DFT results

Sn3SiC (space group Cm, monoclinic) by PBEsol -> electronic density of states near the Fermi level (within about 0.2 eV) 0.126 states/eV per atom
Bi4Au4Sr (space group I4/m, tetragonal) by LDA -> electronic density of states near the Fermi level (within about 0.2 eV) 0.314 states/eV per atom
gamma-FeSi2, +3% shear, axes [110] and [001] by HSE06 -> electronic density of states near the Fermi level (within about 0.2 eV) 0.573 states/eV per atom, ⟨v_F⟩ 6.807 10⁵ m/s
Ti2TaMoRh2 (space group P4mm), on the lattice of Ti2TaMoCu2 by r2SCAN -> electronic density of states near the Fermi level (within about 0.2 eV) 0.895 states/eV per atom
Sn2Si2SbPAs2 (space group C2, monoclinic) by AM05 -> electronic density of states near the Fermi level (within about 0.2 eV) 0.174 states/eV per atom
VCuO2 (space group P63/mmc) by TM -> electronic density of states near the Fermi level (within about 0.2 eV) 0.473 states/eV per atom, spin polarization around the Fermi energy 21.57 %, maximum local spin moment 0.398 Bohr magnetons
Si2C3 (space group Imma, orthorhombic), biaxial ε_∥ = +0.8%, (010) plane by rVV10 (remark: doubtful: the k-mesh, or the interpolation on it, may be too coarse) -> electronic density of states near the Fermi level (within about 0.2 eV) 0.231 states/eV per atom
GaNi2Na (space group P63/mmc, hexagonal) by r2SCAN -> electronic density of states near the Fermi level (within about 0.2 eV) 0.601 states/eV per atom, shear modulus (VRH average) 25.46 GPa, aggregate Young's modulus Y (VRH) 65.23 GPa, elastic stiffness coefficient c11 185.0 GPa, elastic stiffness coefficient c12 73.75 GPa, elastic stiffness coefficient c13 -0.62 GPa
Al3Ir7 (space group C2/m, monoclinic), biaxial ε_∥ = -2%, (010) plane by optB88-vdW -> electronic density of states near the Fermi level (within about 0.2 eV) 0.473 states/eV per atom
Co2TiSc (space group P4/mmm, tetragonal) by HSE06 (remark: doubtful) -> electronic density of states near the Fermi level (within about 0.2 eV) 0.237 states/eV per atom, spin polarization around the Fermi energy 64.33 %, maximum local spin moment 1.457 Bohr magnetons
InBa2SbP (space group P21/m, monoclinic) by SCAN -> electronic density of states near the Fermi level (within about 0.2 eV) 0.453 states/eV per atom
Co2NiSn (space group P4/mmm), on the lattice of Pd2NiSn by WC -> electronic density of states near the Fermi level (within about 0.2 eV) 1.697 states/eV per atom, ⟨v_F⟩ 1.338 10⁵ m/s, spin polarization around the Fermi energy -76.98 %, maximum local spin moment 1.187 Bohr magnetons